rSCAN run on TaBSn2 (space group P3m1) finished: D(E) averaged from about 0.2 eV below to about 0.2 eV above EF = 0.196 states/eV per atom, average electron speed at the Fermi level = 3.111 10⁵ m/s
PW91 run on TaNb4N5 (space group P-6m2), +0.5% biaxial strain in the (0001) plane finished: D(E) averaged from about 0.2 eV below to about 0.2 eV above EF = 0.108 states/eV per atom
DFT (PBEsol) run on indium aluminum antimonide (InAlSb2) (space group Cm) finished: unit-cell parameter a = 22.14 Å, cell parameter along the b axis = 4.087 Å, cell length c = 7.078 Å, volumetric mass density = 6.320 g/cm³, avg. NN distance rNN = 2.880 Å, ∠(a, c) of the conventional cell = 108.5 degrees
GW (G0W0 from PBE) run on 4H-SiC finished: calculated min. direct gap = 4.283 eV [lab value: SiC (3C, F-43m): smallest direct gap 5.8 eV (X5v-X1c critical point transition, assigned with band calculation, reflectivity)]
WC run on cesium tantalum niobium oxide (Cs2TaNbO6) (space group Pmm2), -1.2% biaxial strain in the (001) plane finished: average volume per atom = 17.5 Å³ per atom
DFT (PBEsol) run on Li2TaNbO6 (space group R-3), +4.5% biaxial strain in the (0001) plane (remark: doubtful) finished: electron effective mass = 0.59 m_e
DFT (PBEsol) run on lanthanum iron oxide (LaFeO3) (space group R-3c) finished: D(E) averaged from about 0.2 eV below to about 0.2 eV above EF = 0.550 states/eV per atom
DFT (PBEsol) run on Pb3CdSSe3 (space group R3m), -2% biaxial strain in the (0001) plane (remark: doubtful: the gap is so narrow that the bands may be inverted) finished: reciprocal of the direction-averaged inverse hole effective mass = 0.212 m_e